Calculated properties

Q: What does PBEsol give for the (100) surface plane of AlAu2BaGa [No. 119] (4.5 Å film)?
A: The density of electronic states g(E) within roughly 0.2 eV on either side of the Fermi level is 0.952 states/eV per atom.

Task: estimate the HSE06 result for a neutral Zr-on-Zn antisite in HfZrMoZn [P4mm] (32-atom cell, from the pure elements) (remark: doubtful: it includes the strain energy of another functional's geometry).
Answer: energy of formation 1.50 eV

Q: What does HSE06 give for Co4Mn [No. 87]?
A: The density of electronic states g(E) within roughly 0.2 eV on either side of the Fermi level is 0.319 states/eV per atom, the spin polarization ratio near the Fermi energy is -33.46 % and the largest local magnetic moment (spin contribution) is 3.865 Bohr magnetons.

Q: What does PBEsol give for BaP2Zr [No. 166]?
A: The V/N is 23.8 Å^3/atom.

Q: What does PET-MAD-S 1.6 (machine-learned potential) give for La3AuGa2 [P4/mmm]?
A: The modulus of rigidity (Hill average) is 12.17 GPa, the VRH-averaged elastic modulus E is 33.98 GPa, the stiffness matrix element C11 is 61.17 GPa, the stiffness matrix element C12 is 46.63 GPa, the stiffness matrix element C13 is 52.40 GPa and the stiffness matrix element C33 is 68.23 GPa.

Task: estimate the r²SCAN result for Zn_Ga in Ga3RhSc2 [No. 194] (1 in 18) (remark: doubtful: the average over energy may be far from the value at the Fermi level itself, and can even change the other way).
Answer: density of electronic states g(E) within roughly 0.4 eV on either side of the Fermi level 0.490 states/eV per atom

Task: estimate the PBEsol result for the (010) surface plane of Pd3Pt4 [No. 71] (9.8 Å film).
Answer: work function 5.57 eV

Q: What does PBEsol+SOC give for Si_S in zinc-blende SZn (1 in 16)?
A: The M_tot per cell is 1.997 Bohr magnetons, the largest local magnetic moment (spin contribution) is 0.337 Bohr magnetons and the maximum magnitude of the site-projected orbital moment is 0.002 Bohr magnetons.

Task: estimate the r²SCAN result for Zn_Co (site 4 of 5) in Co4Rh [No. 187] (4.17% Zn).
Answer: lattice parameter a 2.565 Å, length of lattice vector c 20.35 Å, average of the 12 shortest interatomic distances from the doping site 2.542 Å and relative variation of the volume per atom 0.725 %

Task: estimate the HSE06 result for TiIr2Cu [P4/mmm].
Answer: density of electronic states g(E) within roughly 0.4 eV on either side of the Fermi level 0.616 states/eV per atom

Task: estimate the r²SCAN result for Sc4Ru3Ga [R-3m].
Answer: calculated bandgap energy 0.00 eV

Q: What does r²SCAN give for the (110) surface plane of MgO3V [No. 63] (14.0 Å film)?
A: The ionization potential is 4.47 eV.